Calculated properties

GGA-PBEsol run on Pt₈Ta in #139, (001) facet, 5.9 Å thick film finished: density of states within about 0.2 eV of the Fermi level = 0.944 states/eV per atom